Simulation summary

According to r2SCAN, rhombohedral Ga4ZnAs4S (R3m) (temp. 300 K) has a lattice thermal conductivity κ_L of 20 W m-1 K-1, a monoisotopic lattice thermal conductivity of 21 W m-1 K-1, a κ_ph with boundary scattering for 100 nm grains of 8.4 W m-1 K-1, a lattice thermal diffusivity of 12 mm²/s, a constant-volume heat capacity of 1.73 MJ/(m³ K) and a heat-capacity-weighted anharmonic linewidth (% of frequency) of 1.0.

At the r2SCAN+rVV10 level, Sr6N2Te3 (R-3c) shows a highest lattice vibrational frequency of 463 1/cm, a highest LO phonon frequency at Γ of 463 1/cm, a centroid of the phonon DOS of 151 1/cm, a Debye temperature from the mean phonon frequency of 289 K, a largest gap in the phonon spectrum of 66 1/cm and a ZPE of 28.1 meV per atom.

At the HSE06+SOC level, hole carriers in orthorhombic NaCa4B3O9 (Ama2) (remark: The holes are so heavy that they may hop rather than move in bands, which the calculation assumes) shows a S (900 K, doping 1e+18 cm⁻³) of 782 μV/K, a S (900 K, doping 1e+19 cm⁻³) of 584 μV/K, a S (900 K, doping 1e+20 cm⁻³) of 385 μV/K and a S (900 K, doping 1e+21 cm⁻³) of 180 μV/K.

At the r2SCAN level, orthorhombic AlLiK2P2 (Ibam) (temp. 300 K) shows a phonon frequency at 50% of cumulative κ_lat (grain size 100 nm) of 78 1/cm and a phonon frequency at 90% of cumulative κ_lat (grain size 100 nm) of 203 1/cm.

At the r2SCAN level, defect chalcopyrite CdGa2S4 (I-4) shows a maximum e_33 over all directions of 0.26 C/m², a longitudinal piezoelectric d constant maximised over direction of 4.2 pC/N, a largest shear component of the piezoelectric strain tensor of 9.3 pC/N, a magnitude of the hydrostatic piezoelectric coefficient d_h of 0.0 pC/N, a maximum longitudinal piezoelectric voltage coefficient of 53.5 mV m/N and a maximum piezoelectric coupling k² for the thickness mode of 1.0 %.

At the r2SCAN+U level, tetragonal VNbBa2O6 (I4/mmm) shows an energy above the convex hull of 0.0 meV per atom and a calculated density of 6.43 g cm⁻³.

According to r2SCAN, monoclinic TaLaN3 (Cm) (temp. 300 K) has a median free path of the heat carriers of 37 nm, a median v_g of heat-carrying phonons of 2.9 km/s and a median lifetime of heat-carrying phonons of 13 ps.

At the r2SCAN level, BaP2O6 (P212121) (at 600 K) shows a lattice thermal conductivity κ_L of 1.1 W m-1 K-1, a monoisotopic lattice thermal conductivity of 1.2 W m-1 K-1, a κ_ph with boundary scattering for 100 nm grains of 1.1 W m-1 K-1, a lattice thermal diffusivity of 0.45 mm²/s, a constant-volume heat capacity of 2.52 MJ/(m³ K) and a heat-capacity-weighted anharmonic linewidth (% of frequency) of 4.7.

At the HSE06+SOC level, hole carriers in famatinite (Cu3SbS4) shows a S (600 K, doping 1e+18 cm⁻³) of 156 μV/K, a S (600 K, doping 1e+19 cm⁻³) of 440 μV/K and a S (600 K, doping 1e+20 cm⁻³) of 268 μV/K.

According to r2SCAN+rVV10, monoclinic In2Te2Se (Cc) has an energy above the convex hull of 11 meV per atom, a cohesive energy per atom of 3.09 eV/atom, a calculated density of 5.52 g cm⁻³ and a ΔH_f (incl. SOC) of -0.490 eV/atom.

According to r2SCAN, fergusonite TaLuO4 (C2/c) has a max. polar LO freq. of 832 1/cm.

At the r2SCAN level, LaBi2O4I (P4/mmm) shows a mean onsite force constant of the lanthanum atoms of 190 N/m, a mean onsite force constant of the bismuth atoms of 179 N/m, a mean onsite force constant of the oxygen atoms of 127 N/m and a mean onsite force constant of the iodine atoms of 38 N/m.